First-principles data

DD-PBE0 on HSE06 geometries run on cubic carbon (space group Fd3̄m), germanium-vacancy complex, charge -1, spin 1/2, about C2h symmetry finished: total net spin on carbon atoms = 1.00 electrons, total net spin on germanium atoms = 0.00 electrons